First-principles data

Q: What does r2SCAN give for In2TeSSe in Cc?
A: The average nearest-neighbor distance is 2.572 angstrom, the unit cell dimension a is 11.07 angstrom, the b-axis length is 10.53 angstrom, the cell parameter along the c axis is 7.812 angstrom, the conventional unit cell angle β is 129.0 deg and the mean bond length between the In site and its 4 nearest neighbours is 2.648 angstrom.

Q: What does r2SCAN give for Ni6SiAs in P4/mmm (in the Ni6SiSb lattice)?
A: The average nearest-neighbor distance is 2.498 angstrom and the mean bond length between the As site and its 12 nearest neighbours is 2.563 angstrom.

Q: What does r2SCAN give for Hf2MoCu in P4/mmm (in the Hf2MoPt lattice)?
A: The average nearest-neighbor distance is 2.851 angstrom and the mean bond length between the Cu site and its 14 nearest neighbours is 3.063 angstrom.

Q: What does r2SCAN give for CsMg2Cd2P3 in P4mm (in the CsMg2Cd2As3 lattice)?
A: The average nearest-neighbor distance is 2.787 angstrom and the mean first-shell distance at the P site is 2.697 angstrom.

Q: What does r2SCAN give for SrCdSi in I-4m2 (in the SrAgSi lattice)?
A: The average nearest-neighbor distance is 2.756 angstrom and the mean bond length between the Cd site and its 3 nearest neighbours is 2.614 angstrom.

Q: What does r2SCAN give for α-quartz GeO2 in P3121 (+4.5% shear strain between [1-100] and [11-20])?
A: The average nearest-neighbor distance is 1.742 angstrom, the d_min(Ge–first shell) is 1.741 angstrom and the distance from Ge to its farthest first-shell neighbor is 1.750 angstrom.

Q: What does r2SCAN give for NaCuGaBO4 in I-4 (in the CuAgGaBO4 lattice)?
A: The average nearest-neighbor distance is 1.727 angstrom and the mean bond length between the Na site and its 4 nearest neighbours is 2.324 angstrom.

Q: What does r2SCAN give for Au4Al3 in I4/mmm (shear strain of +3.6% between the [110] and [001] directions)?
A: The average nearest-neighbor distance is 2.609 angstrom, the d_min(Al–first shell) is 2.588 angstrom and the distance from Al to its farthest first-shell neighbor is 3.000 angstrom.